Crystal & Symmetry & System & Theory & Remark & Result \\
\hline
AlH(CH3)F adsorbed on Al-terminated γ-TiAl(110) & - & - & detailed balance with unit sticking on rev-vdW-DF2 & this method missed its lab check on binding energies & log10 of the desorption rate constant in s⁻¹ (200 °C) -1.8; log10 of the desorption rate constant in s⁻¹ (300 °C) 1.5; log10 of the desorption rate constant in s⁻¹ (400 °C) 3.8 \\
three-step thermal ALD of NiAl on the Al/Ni-terminated (110) surface of NiAl with Ni(acac)2, AlCl3 and H2 pulsed in that order & - & doses: 10 Pa for 2 s then 100 Pa for 10 s then 100 Pa for 10 s, with 5 s purges, acac: acetylacetonate & a mean-field microkinetic model on RPBE//rev-vdW-DF2 (worse than guessing on published processes) & this model missed its lab check; the model has no sink for the precursor's carbon, so any that stays limits growth; saturation is unsure, as dense layers rebuild the surface; no growth of NiAl; that may be false, as this functional puts deposition too far uphill; not yet steady & net Al growth per cycle (400 °C) -0.0064 atoms/nm²; net Ni growth per cycle (400 °C) -0.0053 atoms/nm² \\
electron-attachment-induced NH$_2$ loss from gas-phase Ta(NH$_2$)$_5$ giving Ta(NH$_2$)$_4$⁻ & - & - & PBE0-D3(BJ)//ωB97X-D3(BJ) & not checked against measurements & thermochemical threshold energy at 0 K 3.88 eV \\
MgCp2 adsorbed on bare rutile TiO2(110) & - & coverage 0.87 per nm², intact & HSE06-D3//r2SCAN+rVV10 & not checked against measurements; partly dissociated, with a bond stretched by over 18%; depends on the slab's thickness & adsorption energy (negative if bound) -2.04 eV \\
gas-phase dissociation GeMe3(SiMe3) → GeMe2(SiMe3) + CH3 & - & - & PBE0-D3(BJ)//ωB97X-D3(BJ) & not checked against measurements & bond dissociation energy at 0 K 3.18 eV \\
SiO adsorbed on θ-CuAl$_2$(001) with Al termination & - & - & detailed balance with unit sticking on optB88-vdW//rev-vdW-DF2 & the same calculation in rev-vdW-DF2 missed its lab check on binding energies & log10 of the desorption rate constant in s⁻¹ (200 °C) -10.7; log10 of the desorption rate constant in s⁻¹ (300 °C) -6.0; log10 of the desorption rate constant in s⁻¹ (400 °C) -2.6 \\
Rh(111) with 1.0 Cl per nm² on its terrace & - & etch step *Rh + *Cl → RhCl(g) (the Rh is an adatom, and takes Cl from the terrace), 0.99 nm² cell & transition-state theory on r2SCAN+rVV10 & not checked against measurements; its electronic state is in doubt; r2SCAN+rVV10's magnetism here may be an artefact; the products lie above the transition state & log10 of the rate constant of crossing the barrier in s⁻¹ (25 °C) 8.5; log10 of the rate constant of crossing the barrier in s⁻¹ (250 °C) 10.5; log10 of the rate constant of crossing the barrier in s⁻¹ (600 °C) 11.5 \\
SiHMe3 adsorbed on a free monolayer of MoS2, with one top S in 16 missing & - & coverage 0.72 per nm², intact & HSE06-D3//r2SCAN+rVV10 & not checked against measurements & adsorption energy (negative if bound) -0.62 eV \\
saddle point for the gas-phase SiBr$_4$ + SiH$_2$Cl$_2$ → SiBr$_3$Cl + SiH$_2$BrCl ligand-exchange reaction & - & along the singlet reaction coordinate & ωB97X-D3(BJ) & - & Si-Br distance (forming bond) 2.42 Å; Si-Br Mayer bond order (forming bond) 0.69 \\
aqueous wet-etch step in which two HF together break the Sn-O bond of the SnO$_2$ model Sn(OH)$_3$-OSn(OH)$_3$ & - & 3 more waters included explicitly, 1 mol dm⁻³ etchant with its components already associated, metal first takes up the new ligand & ωB97M-V/C-PCM//B3LYP-D4 & this method missed its lab check; includes the metal's uptake of water; the metal may hold too few waters; forms with a further bridge, which can be much lower, were left out & Gibbs energy of the reactant complex relative to the separated reactants (25 °C) -81.2 kJ/mol; Gibbs energy of the first transition state relative to the separated reactants (Sn-F forms and H transfer, 25 °C) -75.9 kJ/mol; Gibbs energy of the first intermediate relative to the separated reactants (with the bond whole and a new group other than water on the metal, 25 °C) -143.6 kJ/mol; Gibbs energy of the second transition state relative to the separated reactants (Sn-F forms and H transfer, 25 °C) -103.9 kJ/mol; Gibbs energy of the second intermediate relative to the separated reactants (with the bond whole and a new group other than water on the metal, 25 °C) -175.2 kJ/mol; Gibbs energy of the third transition state relative to the separated reactants (Sn-O breaks, 25 °C) -100.5 kJ/mol \\
free-standing fluorite-type CeO$_2$ (Fm-3m) nanosheet with (100) faces and 6 cation layers & - & 29 Å² surface cell, 2 H$_2$O added to each of the top and bottom faces & r2SCAN on r2SCAN+rVV10 geometries & not checked against measurements & energy relative to the bulk cubic (fluorite, Fm-3m) phase and free H2O at 0 K -13.9 meV per cation \\
Ta at the coincidence interface of Cu(111) with Ti-terminated TiN(111) & - & one solute atom per 0.66 nm², matched at 4:3 surface cells, rotated by 30°, TiN strained by -2.4% and -2.4% & GGA-PBEsol & the same calculation in r2SCAN missed its lab check; an idealized interface, with no sites tried inside the TiN; the conductor would break within itself first & Rice-Wang change in the work of separation per solute atom (negative if embrittling) (solute on the TiN fracture surface) 1.71 eV \\
reaction [GeCl$_4$(OH)(H$_2$O)]⁻(aq) ⇌ [GeCl$_4$(OH)$_2$]²⁻(aq) + H⁺(aq) & - & - & ωB97M-V/SMD//B3LYP-D4 with 12 explicit outer waters & this method missed its lab check; the method's mean absolute error on like measurements is 1.6 log units; a species often fell apart among outer waters & pKa at 25 °C 3.8; standard Gibbs energy of reaction at 25 °C 21.9 kJ/mol \\
trigonal Te & P3121 & interstitial As & r2SCAN+rVV10 with HSE06 band edges & a lower state may be missing; a charge may not be stable; a further charge may be stable; this method missed its lab check & highest stable charge 3 e \\
Ni(PF$_3$)$_2$ on a NiSi(010) surface terminated by both Ni and Si atoms (indexed with b < a < c) & - & - & rev-vdW-DF2 & - & net Bader charge on the adsorbate -0.36 e; work function change on adsorption (one adsorbate per 1.16 nm²) 0.28 eV; highest harmonic wavenumber of the adsorbate 841 cm-1 \\
gaseous TaF4(AsH3) & - & name: (arsine)tetrafluorotantalum & ωB97M-V//ωB97X-D3(BJ) & not checked against measurements & adiabatic ionization energy 6.70 eV \\